DFT results

According to DFT-LDA, NaC2O2 (C2/m) (remark: doubtful: it relaxed to a cell whose proportions differ from the given one's by over 8%) has an E_f of -1.10 eV atom⁻¹.

At the hybrid DFT (HSE06) level, Sr2Au3Ge (R-3m) (+0.75% biaxial strain in the (0001) plane) shows an average volume per atom of 23.1 A^3/atom.

According to DFT-LDA, MoZrSe3Te (P3m1) has a N(E) within ~0.2 eV of EF of 0.573 states/eV per atom.

At the DFT (PBEsol) level, ScHgRbF6 (P312) shows a Hill shear modulus of 9.26 GPa, a polycrystalline Young's modulus (Hill) of 24.84 GPa, an elastic stiffness c11 of 55.92 GPa, an elastic stiffness c12 of 37.91 GPa and an elastic stiffness c13 of 16.86 GPa.

At the DFT (PBEsol) level, ordered YIn1.5Ga1.5N4 (P3m1) shows an elastic stiffness c13 of 96.18 GPa, an elastic stiffness c33 of 251.4 GPa, an elastic stiffness c44 of 22.10 GPa, a VRH Poisson's ratio of 0.365, a longitudinal wave speed cL in a polycrystal of 5.669 km s⁻¹ and a transverse wave speed cT in a polycrystalline solid of 2.616 km s⁻¹.

According to PBEsol+D3(BJ), Ba2ZnPb (Fm-3m) has a lowest zone-center optical phonon frequency (negative if imaginary) of 74.88 cm^-1.

At the DFT (r2SCAN) level, Hf2NbAlC4 (Pmmm) shows an average volume per atom of 11.6 A^3/atom.

According to r2SCAN+D3(BJ), Sb2OSSe (C2/m) has an E_f of -0.70 eV atom⁻¹.

At the hybrid DFT (HSE06) level, NaYF4 (sodium yttrium fluoride) (P4/mmm) shows a theoretical band gap Eg of 9.16 eV.

At the DFT-LDA level, cubic double perovskite strontium aluminum niobate (remark: doubtful: it includes the strain energy of another functional's geometry) shows an E_f of -3.42 eV atom⁻¹.

According to rMGGAC, ordered InP0.5As0.25Sb0.25 (I-42m) has a CBM effective mass of 0.11 m_e.

At the DFT (r2SCAN) level, YScZnIn (F-43m) shows an E_f of -0.48 eV atom⁻¹.

At the DFT (r2SCAN) level, Al3PAsSb (C222_1) shows a lowest zone-center optical phonon frequency (negative if imaginary) of 82.20 cm^-1, a mean κ_lat (T = 300 K) of 33.01 W m⁻¹ K⁻¹ and an average lattice thermal conductivity of the isotopically pure crystal at 300 K of 33.43 W m⁻¹ K⁻¹.

As measured, unstrained SnCu5 (phase not stated) has a resistivity of 27.5 μΩ cm (298 K). At the DFT (PBEsol) level, SnCu5 (R32) (at the lattice parameters of Cu5Ge) shows a basal-plane resistivity due to electron-phonon scattering at 300 K of 5.116 micro-ohm cm, a ρph(300 K) along c of 5.275 micro-ohm cm, a λep of 0.222 and a conduction-electron mean free path at 300 K of 21.48 nm.

At the PET-OMat-S (machine-learned potential) level, TaPt2Cu (Pmmm) shows a lowest zone-center optical phonon frequency (negative if imaginary) of 93.07 cm^-1.

At the DFT (r2SCAN) level, GaZn2AuBa (Imm2) shows a density of 7.916 g/cm³, an average nearest-neighbor distance of 2.792 angstrom, an a of 4.668 angstrom, a cell parameter along the b axis of 4.711 angstrom, a lattice constant c of 10.20 angstrom and a mean Au-site bond distance (CN = 4) of 2.644 angstrom.